V8Ir (I4/mmm, no. 139), (110) facet, film thickness 12.6 Å
functional: r²SCAN
E_vac − EF: 4.8 eV

Zr2PtGe, film, in (010) orientation,, with a thickness of about 8 Å, orientation given in the ordered crystal's own axes
functional: HSE06
E_vac − EF: 3.8 eV

SbP5 (P2_1/m, no. 11), (001) facet, film thickness 10.8 Å
functional: PBEsol
E_vac − EF: 4.8 eV

orthorhombic NiGe (Pnma), (010) surface, 5.1 Å film
functional: PBEsol
E_vac − EF: 4.6 eV

Fe2RhAu (I4/mmm), (100) surface, 5.7 Å film
functional: AM05
E_vac − EF: 4.6 eV

CaPtAl4 (Cmcm, no. 63), (110) facet, film thickness 4.0 Å
functional: HISS
E_vac − EF: 3.8 eV

Hf6ZnSn2 (P-62m), (10-10) surface, 6.6 Å film
functional: HISS
E_vac − EF: 4.0 eV

Co2CuAl3 (P4/mmm), (101) surface, 10.8 Å film
functional: HSE06
remark: doubtful: the cells may be in different spin or electronic states, so their differences needn't come from the stated change
E_vac − EF: 3.9 eV

Hf6Zr2N (Fm-3m, no. 225), (111) facet, film thickness 15.4 Å
functional: PBEsol
E_vac − EF: 4.5 eV

PtAg8 (I4/mmm, no. 139), (001) facet, film thickness 8.0 Å
functional: HSE06
E_vac − EF: 4.2 eV

Y4CuZn2Ga (R-3m, no. 166), (11-20) facet, film thickness 12.4 Å
functional: r²SCAN
E_vac − EF: 3.6 eV

Ti3AuAl2 (Cmmm, no. 65), (100) facet, film thickness 5.8 Å
functional: PBEsol
E_vac − EF: 4.1 eV

HfZrB4 (P6/mmm), (11-20) surface, 7.9 Å film
functional: HSE06
E_vac − EF: 4.2 eV

Hf4IrAu (P4/mmm), (110) surface, 6.8 Å film
functional: HSE06
E_vac − EF: 3.9 eV

Cu2VS4 (P-42m, no. 111), two-dimensional (2D) nanosheet, 2 ML
functional: MGGAC
E_vac − EF: 6.4 eV

Ta2MnRu (P4/mmm, no. 123), (110) facet, film thickness 8.7 Å
functional: PBEsol
E_vac − EF: 4.7 eV

Ti2Au2C (R-3m), (10-11) surface, 7.9 Å film
functional: PBEsol
E_vac − EF: 3.8 eV

BaPd2Au4 (I4/mmm), (101) surface, 12.9 Å film
functional: r²SCAN
E_vac − EF: 4.8 eV

FePtNi, film, in (100) orientation,, slab thickness of about 8 Å, indexed in the ordered cell, Fe atoms nearest the surface replaced with Mn
functional: HSE06
E_vac − EF: 4.5 eV

TaCoNiSi3 (R3m, no. 160), (11-20) facet, film thickness 3.9 Å
functional: HSE06
E_vac − EF: 4.5 eV

La6In2Sb (P-62m, no. 189), (10-10) facet, film thickness 22.6 Å
functional: PBEsol
E_vac − EF: 3.0 eV

Ca2IrZn6 (P-3m1), (0001) surface, 17.9 Å film
functional: r²SCAN
E_vac − EF: 4.1 eV

Y3GaSe2 (Immm, no. 71), (010) facet, film thickness 8.6 Å
functional: r²SCAN
E_vac − EF: 3.3 eV

TiRh, (001) film, about 8 Å thick, with Ni for the outermost Rh
functional: PBEsol
E_vac − EF: 4.1 eV